With GGA-PBE, we obtain for ScTaPd2Sn2 (R3m) a lowest optical phonon at the zone centre (negative if imaginary) of 81.00 cm⁻¹. With GGA-PBE, we obtain for Ge2BiSbTe5 (Cm) a lowest optical phonon at the zone centre (negative if imaginary) of -53.34 cm⁻¹. With GGA-PBEsol, we obtain for ordered Ge0.5Si0.5P (Cm) a lowest optical phonon at the zone centre (negative if imaginary) of 106.9 cm⁻¹. With PET-MAD-S 1.6 (machine-learned potential), we obtain for ordered In0.2Ga0.8P (Cm) a lowest optical phonon at the zone centre (negative if imaginary) of 70.35 cm⁻¹. With PET-OMat-S (machine-learned potential), we obtain for TiNiSi2 (Pmmn) a lowest optical phonon at the zone centre (negative if imaginary) of 128.3 cm⁻¹. With PET-MAD-S 1.6 (machine-learned potential), we obtain for ordered Sr0.5Ca0.5H2 (Pmc21) a lowest optical phonon at the zone centre (negative if imaginary) of 99.94 cm⁻¹. With PET-OMat-S (machine-learned potential), we obtain for ordered Hf0.5Ti0.5Ge (Amm2) a lowest optical phonon at the zone centre (negative if imaginary) of 57.56 cm⁻¹. Calculations on SrMgCuSb2 (P3m1) with PET-OMAD-S (machine-learned potential) yield a lowest optical phonon at the zone centre (negative if imaginary) of 58.24 cm⁻¹. With GGA-PBE, we obtain for Nb2Mn (P-3m1) a lowest optical phonon at the zone centre (negative if imaginary) of 194.7 cm⁻¹. With PET-OMat-S (machine-learned potential), we obtain for MnVSi2 (P21) a lowest optical phonon at the zone centre (negative if imaginary) of 163.3 cm⁻¹. Calculations on OsRuAl4 (C2/m) with PET-MAD-S 1.6+D3(BJ) (machine-learned potential) yield a lowest optical phonon at the zone centre (negative if imaginary) of 129.7 cm⁻¹. With PET-OMat-S (machine-learned potential), we obtain for MgPt2Al (P21) a lowest optical phonon at the zone centre (negative if imaginary) of 74.80 cm⁻¹. With GGA-PBEsol, we obtain for Ga2CS (R3m) a lowest optical phonon at the zone centre (negative if imaginary) of 98.29 cm⁻¹. Calculations on Bi2Sb2Se3Te3 (Pm) with PET-OMat-S+D3(BJ) (machine-learned potential) yield a lowest optical phonon at the zone centre (negative if imaginary) of 35.33 cm⁻¹. With PET-OMat-S (machine-learned potential), we obtain for AuCuSn2 (P-3m1) a lowest optical phonon at the zone centre (negative if imaginary) of 75.46 cm⁻¹. Calculations on ZrPtSi2 (Pmc21) with GGA-PBEsol yield a lowest optical phonon at the zone centre (negative if imaginary) of -40.55 cm⁻¹.